gas-phase dissociative ionization e⁻ + MgEtCl → MgEt + Cl⁺ + 2 e⁻
functional: ωB97M-V//ωB97X-D3(BJ)
remark: not checked against measurements
E<sub>th</sub> (thermochemical, 0 K): 17.92 eV

alpha-Ga<sub>2</sub>O<sub>3</sub>, substitutional B impurity at the Ga site, 1 x 10^20 uncharged defects per cm³, boron relaxed away from the ideal site
functional: HSE06 (partly with r²SCAN force constants) + T-matrix and Boltzmann transport
remark: the same calculation in r2SCAN missed its lab check; the change in the bonds probably reaches beyond the atoms calculated
mean phonon-defect scattering rate τ⁻¹ at a frequency of 1.5 THz: 3.4 ns⁻¹
mean phonon-defect scattering rate τ⁻¹ at a frequency of 2 THz: 13 ns⁻¹
mean phonon-defect scattering rate τ⁻¹ at a frequency of 3 THz: 130 ns⁻¹
mean phonon-defect scattering rate τ⁻¹ at a frequency of 4 THz: 120 ns⁻¹
mean phonon-defect scattering rate τ⁻¹ at a frequency of 6 THz: 120 ns⁻¹
mean phonon-defect scattering rate τ⁻¹ at a frequency of 8 THz: 150 ns⁻¹

hafnon (HfSiO<sub>4</sub>), substitutional N impurity at the O site, charge +3, spin 1, about C1 symmetry, nucleus: O with 1 Si at 1.63 Å and 2 Hf at 2.10 to 2.34 Å, 2.69 Å from the atom with the most spin
functional: PBEsol on HSE06 geometries
remark: this charge is never the stable one; a lower, rearranged state exists
Fermi contact hyperfine coupling a<sub>iso</sub> of ¹⁷O: -4.41 MHz
¹⁷O axial hyperfine parameter b with A∥ = a + 2b: -2.72 MHz
quadrupolar coupling constant χ of oxygen-17: -2.69 MHz
Voronoi atomic spin population ρ: 0.032 electrons

hcp Pb, single-crystalline, (10-11) top surface, I ∥ [-12-10], specularity parameter p = 0 at all surfaces
functional: r²SCAN + a Boltzmann size-effect model
remark: not checked against measurements; the phonons aren't converged; the lattice has imaginary phonons at 295 K in one or more functionals
ρ(295 K) of a square wire, w = h = 5 nm: 45.6 uOhm cm
ρ(295 K) of a square wire, w = h = 10 nm: 36.2 uOhm cm
ρ(295 K) of a square wire, w = h = 20 nm: 31.7 uOhm cm

decomposition of surface-bound NH<sub>3</sub> to surface-bound NH<sub>2</sub> and hydrogen adatom on Rh(211)
functional: optB88-vdW//rev-vdW-DF2
remark: the same calculation in rev-vdW-DF2 missed its lab check
activation barrier relative to the adsorbed reactant: 0.91 eV
E<sub>a</sub>,app (from the gas-phase reactant): -0.29 eV

amorphous InGaZnO4 of low density (5.53 g/cm³), 12 O atoms (those within 4 Å of the defect) at an O vacancy holding one H (charge +1; as H on metal; the missing O was bonded to 1 Ga and 2 Zn; nearest metals Ga at 1.7 Å, Zn at 1.8 Å, Zn at 2.4 Å, Zn at 3.3 Å and Zn at 3.4 Å)
functional: r2SCAN
remark: not checked against measurements; a learned potential made the glass; without the cell's charged background, about 0.2 eV higher per unit of positive charge
average O 1s XPS binding-energy shift (initial-state approximation, referenced to the same atoms without the defect): 0.11 eV

m-HfO<sub>2</sub>, substitutional Cd impurity at the Hf site
functional: HSE06
d<sub>min</sub>(Cd–O), q = -2: 2.16 Å
off-center displacement of Cd (charge state -2): 0.07 Å

amorphous HfO<sub>2</sub> film with TiN(001) top and bottom electrodes and 5.2 × 10¹⁴ cm⁻² of extra oxygen, O atom (bonded to 4 Hf at 2.03 to 2.54 Å; 0.2 Å from the defect's centre; 4.2 Å into the amorphous HfO2 from the electrode's outer plane) at an O vacancy (4.2 Å into the amorphous HfO2 from the electrode's outer plane) in a stack
functional: LAK ΔSCF on r²SCAN geometries
remark: atoms' shifts narrowly missed their lab check; one small model of the interface; the stack has a lower, rebuilt form; includes a wider rearrangement of the stack; atoms move off their sites; the defect has rebonded away from its first site
change in the same atom's O 1s binding energy on introducing the defect: 0.25 eV

amorphous SiO<sub>2</sub> film surface with an areal OH density of 4.1/nm², reaction O-H* + HfCp(NMe2)3 → O-Hf(C5H5)(NMe2)2* + HNMe2 (HfCp(NMe2)3 = (cyclopentadienyl)tris(dimethylamido)hafnium) at a full inhibitor layer of pivalic acid (bound by tBuCOOH + OH* → C5H9O2* + H2O; 2.8 per nm²), less one molecule per cell,, 1.45 nm² surface unit cell, gas-phase pressure of 10 Pa
functional: transition-state theory on r²SCAN+rVV10
remark: not checked against measurements; an unconfirmed saddle; one patch of a glass that a learned potential made; the slab has a lower form; with estimated vibrations
Arrhenius activation energy at 250 °C, relative to the adsorbed state: 0.83 eV
log10(ν / s⁻¹) of the reaction out of the adsorbed state at 250 °C: 10.5
log10 k<sub>fwd</sub> (k<sub>fwd</sub> in s⁻¹, adsorbed reactant) at 250 °C: 2.5
log10 of the back-reaction rate constant in s⁻¹ at 250 °C: 11.8
base-10 logarithm of the reactive sticking coefficient, 250 °C: -7.9

clean W(110), reaction Ru(EtCp)2 → C14H17Ru* + H* (by C-H scission; Ru(EtCp)2 = bis(ethylcyclopentadienyl)ruthenium) at a full inhibitor layer of acetic acid (bound by AcOH → C2H3O2* + ½ H2; 7.4 per nm²), 1.48 nm² surface unit cell, gas-phase pressure of 10 Pa
functional: transition-state theory on optB88-vdW//r²SCAN+rVV10
remark: not checked against measurements; from a constrained structure, not a true saddle; the final products' energy is unknown; the inhibitors move aside, over an unknown barrier; with estimated vibrations
log10 of the net rate per site in s⁻¹ at 150 °C, ignoring competing reactions: -36.1
log10 of the net rate per site in s⁻¹ at 250 °C, ignoring competing reactions: -29.6
log10 of the net rate per site in s⁻¹ at 350 °C, ignoring competing reactions: -25.1

elementary step H<sub>2</sub>(ads) + O(ads) → OH(ads) + H(ads) on Ru(10-15)
functional: RPBE//rev-vdW-DF2
activation energy relative to the separately adsorbed reactants: 1.00 eV

solution-phase equilibrium C<sub>5</sub>H<sub>7</sub>NO<sub>4</sub>²⁻ + [Cu(H<sub>2</sub>O)<sub>6</sub>]²⁺ ⇌ [Cu(C<sub>5</sub>H<sub>7</sub>NO<sub>4</sub>)(H<sub>2</sub>O)<sub>3</sub>]⁰ + 3 H<sub>2</sub>O (solvent: water), ligand, in any protonation state: L-glutamate
functional: ωB97M-V/SMD//B3LYP-D4 with no outer waters
remark: this method missed its lab check; the method's mean absolute error on like measurements is 8.1 log units
log₁₀ K<sub>bind</sub> (25 °C): 22.9
standard Gibbs free energy of reaction at 25 °C: -130.5 kJ/mol

Si(111), with one CH3 on each top Si atom, recoil ejection of CH3 from the surface, whole CH<sub>3</sub> group kicked along the outward surface normal, 1 C–Si bond to the surface, group's C atom 0.40 Å below the topmost atom, 1.15 nm² cell, 0 K
functional: r²SCAN+rVV10 on r²SCAN geometries
remark: the same calculation in r2SCAN missed its lab check on differences between elements' cohesive energies
energy cost of removing a neutral CH<sub>3</sub> group with both fragment and surface held rigid: 3.60 eV

substitutional P on the Al site at the Σ7(321)[-111] symmetric tilt grain boundary in CsCl-type NiAl, segregant areal density 1.09 nm^-2
functional: RPBE
remark: not checked against measurements
segregation energy relative to the equivalent site in bulk NiAl (negative if bound), most stable site: -0.89 eV

unsupported 6-cation-layer Hf<sub>0.5</sub>Zr<sub>0.5</sub>O<sub>2</sub> (010) slab cleaved from the monoclinic P21/c phase, alternating planes of hafnium and zirconium, uptake of 2 NH<sub>3</sub> per 27 Å² cell on each face
functional: LDA on r²SCAN+rVV10 geometries
remark: not checked against measurements
surface energy (mean of both faces, relative to the crystal and free NH3 at 0 K): 0.33 J/m²
relative energy (references: bulk monoclinic P21/c and free NH<sub>3</sub>, 0 K): 91.2 meV per cation
average adsorption energy E<sub>ads</sub> per NH<sub>3</sub> molecule, referenced to the clean slab (negative if favourable): -1.092 eV

Ir (Fm-3m), O migration by the interstitial mechanism
functional: r²SCAN+rVV10 + harmonic transition-state theory on rescaled r²SCAN geometries and vibrations
remark: the same calculation in r2SCAN missed its lab check on diffusivities; most of the impurity would be trapped at vacancies, so a measured diffusivity would be lower
log10 of the diffusion coefficient in m²/s at 100 °C: -40.3
log10 of the diffusion coefficient in m²/s at 400 °C: -25.1
log10 of the diffusion coefficient in m²/s at 800 °C: -18.0
Arrhenius activation energy E<sub>a</sub> of diffusion at 400 °C: 2.54 eV
log₁₀[D₀/(m² s⁻¹)] at 400 °C: -6.1

reaction (Cp)* → CHCHCHCHCH* on Ni/Si-terminated NiSi(010) (axes b < a < c)
functional: harmonic transition-state theory on rev-vdW-DF2
remark: this method missed its lab check on barriers; the barrier may be too low, as DFT didn't follow the whole path
log10 of the forward rate coefficient in s⁻¹ at 200 °C: 0.5
log10 of the forward rate coefficient in s⁻¹ at 300 °C: 2.7
log10 of the forward rate coefficient in s⁻¹ at 400 °C: 4.3

amorphous InGaZnO_x (In/Ga/Zn molar ratio 2/2/1), In atom (bonded to 6 O; 3.36 Å from the defect) at interstitial H (charge +1; as a hydroxyl; nearest metals Ga at 2.4 Å, In at 2.5 Å, Zn at 2.8 Å, Ga at 2.9 Å and In at 3.4 Å)
functional: r2SCAN
remark: such values missed their lab check, which had only other elements; a learned potential made the glass
C_Q(¹¹⁵In): 256 MHz
η<sub>Q</sub>: 0.81

SiBr<sub>3</sub>I adsorbed on the Si-terminated TiSi(210) surface (b < c < a)
functional: detailed balance with unit sticking on optB88-vdW//rev-vdW-DF2
remark: the same calculation in rev-vdW-DF2 missed its lab check on binding energies; some starts fell apart, so it may be short-lived
log10 of the rate constant for desorption in s⁻¹ at 200 °C: 6.5
log10 of the rate constant for desorption in s⁻¹ at 300 °C: 8.3
log10 of the rate constant for desorption in s⁻¹ at 400 °C: 9.5

loss of neutral Rh(O<sub>2</sub>CH)<sub>2</sub> on electron ionization of gaseous Rh(O<sub>2</sub>CH)<sub>3</sub> to leave a rearranged O<sub>2</sub>CH⁺ cation and 2 free electrons
functional: r²SCAN-D4//ωB97X-D3(BJ)
remark: not checked against measurements
E<sub>th</sub> (thermochemical, 0 K): 10.89 eV

wurtzite AlN alloyed with Mg and Ta at 16.7% and 8.33% of the cation sites, respectively, (0001) film, -3% biaxial strain, one Al<sub>36</sub>Mg<sub>8</sub>Ta<sub>4</sub>N<sub>48</sub> SQS, single-domain
functional: PBEsol
remark: the same calculation in r2SCAN+rVV10 missed its lab check
out-of-plane d<sub>33</sub>,f of a substrate-clamped film: 3.48 pm/V

CHCHCHCHCHC adsorbed on Al-terminated γ-TiAl(110)
functional: rev-vdW-DF2
remark: this method missed its lab check
formation energy w.r.t. CH<sub>4</sub>(g) + H<sub>2</sub>(g): 6.26 eV

(10-14) facet of CoCl<sub>2</sub>, reaction Co* + 2 Cl* + HNMe2(g) → Co vacancy + CoCl(NMe2)(g) + HCl(g) at a top Co atom (originally bonded to 5 Cl), 1.49 nm² slab cell
functional: RPBE//r²SCAN+rVV10
remark: r2SCAN+rVV10 missed its lab check on which materials etch
overall reaction energy per atom removed: 1.68 eV

gas-phase reaction Hf(CH3O)3Cp + cyclo[NHSiH2NHSiH2] → Hf(cyclo[NSiH2NHSiH2])(CH3O)2Cp + CH3OH, second reactant: a molecular model of a silazane ring of two Si; surface modeled: silicon nitride
functional: transition-state theory with Eckart tunneling on ωB97M-V//ωB97X-D3(BJ)
remark: not checked against measurements; a structure keeps a stray imaginary mode
log10 of the per-collision reaction probability at 100 °C in the high-pressure limit: -12.3
log10 of the per-collision reaction probability at 200 °C in the high-pressure limit: -11.1
log10 of the per-collision reaction probability at 300 °C in the high-pressure limit: -10.4
log10 of the per-collision reaction probability at 400 °C in the high-pressure limit: -9.8

wurtzite GaN with Ca on 8.33% of the cation sites and Ge on 8.33% of the cation sites, stress-free, one quasi-random Ga40Ca4Ge4N48 cell
functional: PBEsol
remark: not checked against measurements
cell parameter a: 3.224 Å
unit-cell edge c: 5.241 Å

GaAs, substitutional Re impurity at the Ga site
functional: r²SCAN with HSE06 band edges
zero-phonon line energy E<sub>ZPL</sub> for capture of an electron by the defect with charge +1: 1.09 eV
reorganization energy for electron capture by the q = +1 defect: 0.11 eV
average phonon energy for electron capture in charge state +1: 25 meV
S (Huang–Rhys, lower bound) for e⁻ capture at q = +1: 4.6
classical electron capture barrier for charge state +1: 2.05 eV
emission FWHM at 300 K for electron capture in charge state +1: 0.19 eV

vacancy-compensated N-doped tetragonal Hf<sub>0.5</sub>Zr<sub>0.5</sub>O<sub>2</sub> (P42/nmc), with N on 9.38% of anion sites and vacancies on 4.69% of O sites, no applied stress, one SQS realization with cell contents Hf<sub>16</sub>Zr<sub>16</sub>O<sub>55</sub>N<sub>6</sub>
functional: PBEsol
remark: not checked against measurements
calculated band gap (counting any defect levels): 3.46 eV

gas-phase dissociative electron attachment e⁻ + AlF3(SMe2) → AlF3⁻ + Me2S
functional: CCSD(T)//ωB97X-D3(BJ)
remark: not checked against measurements
E<sub>th</sub> (thermochemical, 0 K): 0.33 eV

the gas-phase dissociation FeI2 → FeI + I
functional: B2GP-PLYP-D3(BJ)//ωB97X-D3(BJ)
remark: not checked against measurements; a ground state's spin is unsure
bond dissociation energy (BDE) at 0 K: 3.35 eV

clean C54-type TiSi<sub>2</sub>(001) in comparison with amorphous SiO<sub>2</sub> at a surface OH concentration of 4.1 per nm², initial uptake of MoOCl4 with no inhibitor, 10 Pa precursor partial pressure
functional: transition-state theory on rev-vdW-DF2//r²SCAN+rVV10 (no better than guessing on published processes)
remark: this method missed its lab check on sticking probabilities; first steps on ideal surfaces, not a film's selectivity; one patch of a glass that a learned potential made; the slab has a lower form; this approach missed its lab check on selectivity; uptake on TiSi2(001) may be too high
log10 of the uptake rate ratio, TiSi<sub>2</sub>(001) versus SiO<sub>2</sub>, 250 °C: 2.3
log10 of the uptake rate ratio, TiSi<sub>2</sub>(001) versus SiO<sub>2</sub>, 400 °C: 2.9
log10 of the uptake rate ratio, TiSi<sub>2</sub>(001) versus SiO<sub>2</sub>, 550 °C: 3.2

zinc-blende GaP (F-43m), vacancy of P, charge +2, spin 1/2, about C3v symmetry, nucleus: P with 4 Ga at 2.31 to 2.39 Å, 2.31 Å from the atom with the most spin, mean of 3 alike
functional: r²SCAN on HSE06 geometries
remark: this charge is never the stable one; the isotropic part lacks core polarization
³¹P isotropic hyperfine interaction a<sub>iso</sub>: 6.32 MHz
³¹P anisotropic hyperfine coupling constant b (A∥ = a + 2b): 5.54 MHz

the Σ67 (337)[1-10] symmetric tilt grain boundary in fcc Al
functional: LAK + Landauer transport
remark: the same calculation in r2SCAN missed its lab check; a lower structure may exist
Sharvin-corrected specific resistance: 0.338 fΩ m²
average reflection probability R: 32.1 %
Landauer conductance per unit cross-sectional area: 0.9498 ×10¹⁵ S/m²